DFT results

The (010) surface of Pb3Sn2S5 in C2/m (8.2 Å film) was studied in GGA-PBEsol, where its calculated band gap equals 0.86 eV.
Within vdW-DF-C09, a 2D slab of rhombohedral VMn₃Te₈ in R3̄m (1L) is found to have a calculated band gap of 0.00 eV.
Within v2-sregTM, Ti6O in Cmmm is found to have a calculated band gap of 0.00 eV.
triclinic ScAu₈Ga₂(001) in P1̄ (d_slab = 14.8 Å) was studied in HSE, where its calculated band gap equals 0.00 eV.
hexagonal Y₂LuScO₆(112̄0) in P6̄m2 (d_slab = 5.4 Å) was studied in HSE, where its calculated band gap equals 3.78 eV.
Within PBEsol+D3(BJ), tetragonal CdGeN₂ (cadmium germanium nitride) in I4̄2d is found to have a calculated band gap of 0.88 eV.
The (001) surface of Hf5TaRu6 in Immm (13.6 Å film) was studied in r2SCAN+SOC, where its calculated band gap equals 0.00 eV.
Within HSE, BaSr3Cd4Sb4Br4 in Pm is found to have a calculated band gap of 0.96 eV.